Calculated properties

compound & system & theory & remark & C_Q (e²qQ/h) of ¹⁷O [MHz] \\
\hline
amorphous InGaZnO4 & O atom (bonded to 1 In, 1 Ga and 1 Zn at 1.84 to 2.13 Å) (the lower in coupling of 2 such), defect-free, quenched sample 5 & HSE06 on r2SCAN geometries & such values missed their lab check; a learned potential made the glass & 3.85 \\